Crystal; Case; Theory; Remark; Result
transition state for gas-phase ligand exchange between Pt(CH3)2(CO)2 and BH3 to give PtH(CH3)(CO)2 and BH2CH3; via the spin-singlet route; ωB97X-D3(BJ); -; "distance between the B and C atoms of the bond being made 2.15 angstrom; BO_Mayer(B–C) of the forming bond 0.36"
gas-phase ligand-exchange reaction B(CH3)3 + SiH2Cl2 → BCl(CH3)2 + SiH2ClCH3; -; ωB97X-D3(BJ); -; "B–C interatomic distance for the bond that reacts in the first reactant 1.58 angstrom; Mayer's bond order for the reacting boron-carbon bond in the first-listed reactant 1.19; Hirshfeld partial charge on the B atom of the first reactant 0.20 e; internuclear distance of the reacting Si–Cl bond in the second reactant 2.04 angstrom; Si–Cl Mayer bond order in the second reactant (reacting bond) 1.18; q(Si) (Hirshfeld, second reactant) 0.35 e"
gaseous BMe2(NSi2H6)⁻; doublet, anion of: (disilylamino)dimethylborane; ωB97X-D3(BJ); the ion is at best metastable; "distance from the boron centre to a ligand carbon atom 1.611 angstrom; B-N internuclear distance 1.553 angstrom; C-B-C bond angle 118 deg; smallest C–B–N bond angle 115 deg; maximum C-B-N angle 116 deg"
gaseous BMe2(StBu)⁺; doublet, cation of: (tert-butanethiolato)dimethylborane; ωB97X-D3(BJ); -; "distance from the boron centre to a ligand carbon atom 1.553 angstrom; B-S internuclear distance 1.894 angstrom; C-B-C bond angle 128 deg; smallest C–B–S bond angle 115 deg; maximum C-B-S angle 117 deg"
gaseous BMe2Et; name: ethyldimethylborane; ωB97X-D3(BJ); -; "distance from the boron centre to a ligand carbon atom 1.579 angstrom; θ_min(C–B–C) 119 deg; largest angle subtended at B by two C atoms 121 deg"
ligand-exchange intermediate for Ta(CH3)3Cl2(g) + BH3(g) → TaH(CH3)2Cl2(g) + BH2CH3(g); singlet, both breaking and forming bonds present; ωB97X-D3(BJ); -; "d(B–C) for the bond formed by the reaction 1.65 angstrom; Mayer bond order (MBO) of the B–C bond created during the reaction 0.88"
gaseous [BMe3]2; -; PBE0-D3(BJ); -; "B-C bond length (central atom to ligand) 1.568 angstrom; intrinsic atomic orbital partial charge on the central boron 0.40 e; Bader charge of the central B atom 2.01 e; M···M distance (M = central atom) 3.673 angstrom"
gaseous BMe2(NHMe); name: dimethyl(methylamino)borane; ωB97X-D3(BJ); -; "distance from the boron centre to a ligand carbon atom 1.590 angstrom; B-N internuclear distance 1.404 angstrom; C-B-C bond angle 121 deg; smallest C–B–N bond angle 119 deg; maximum C-B-N angle 121 deg"
gaseous BMe(NMe2)2; -; PBE0-D3(BJ); -; "B-C bond length (central atom to ligand) 1.588 angstrom; B-N bond length (central atom to ligand) 1.428 angstrom; intrinsic atomic orbital partial charge on the central boron 0.34 e; Bader charge of the central B atom 2.14 e"
transition state for gas-phase ligand exchange between AlH(CH3)2 and BCl3 to give AlH(CH3)Cl and BCl2CH3; via the spin-singlet route; ωB97X-D3(BJ); -; "distance between the B and C atoms of the bond being made 2.47 angstrom; BO_Mayer(B–C) of the forming bond 0.23"
gaseous BMe2(NEtMe); name: (ethylmethylamino)dimethylborane; ωB97X-D3(BJ); -; "distance from the boron centre to a ligand carbon atom 1.594 angstrom; B-N internuclear distance 1.408 angstrom; C-B-C bond angle 118 deg; smallest C–B–N bond angle 120 deg; maximum C-B-N angle 122 deg"
post-reaction complex for the gas-phase ligand metathesis Ga(C2H5)3 + BH3 → GaH(C2H5)2 + BH2CH2CH3; in the singlet electronic state; ωB97X-D3(BJ); -; "d(B–C) for the bond formed by the reaction 1.60 angstrom; Mayer bond order (MBO) of the B–C bond created during the reaction 1.11"
gaseous BMe(OiPr); name: isopropoxo(methyl)boron; ωB97X-D3(BJ); -; "distance from the boron centre to a ligand carbon atom 1.570 angstrom; B-O internuclear distance 1.335 angstrom; ∠C–B–O 124 deg"
the product complex of the gas-phase ligand exchange Ga(CH3)3 + BH3 → GaH(CH3)2 + BH2CH3; singlet; ωB97X-D3(BJ); -; "d(B–C) for the bond formed by the reaction 1.60 angstrom; Mayer bond order (MBO) of the B–C bond created during the reaction 1.17"
gaseous B(tBu)Cl2⁻; doublet, anion of: (tert-butyl)dichloroborane; ωB97X-D3(BJ); -; "distance from the boron centre to a ligand carbon atom 1.622 angstrom; distance from the boron centre to a ligand chlorine atom 1.874 angstrom; ∠C–B–Cl 114 deg; Cl-B-Cl bond angle 110 deg"
gaseous B(CH2SiMe3)Cl2⁺; doublet, cation of: dichloro(trimethylsilylmethyl)borane; ωB97X-D3(BJ); -; "distance from the boron centre to a ligand carbon atom 1.577 angstrom; center-to-ligand d_min(B–Cl) 1.718 angstrom; longest center-to-ligand B–Cl distance 1.765 angstrom; smallest C–B–Cl bond angle 117 deg; maximum C-B-Cl angle 123 deg; Cl-B-Cl bond angle 120 deg"